Simulation summary

GaSb (No. 216), interstitial O at the Ga core of the 90° Shockley partial, Burgers vector 1/6⟨112⟩, line along ⟨110⟩, glide plane (111), core structure: glide set, with the double-period reconstruction, one defect per 17.3 Å of line / DFT (r2SCAN) (remark: this method missed its lab check in Si) / defect–dislocation interaction energy at defect charge q = 0, with attraction counted as positive: 1.06 eV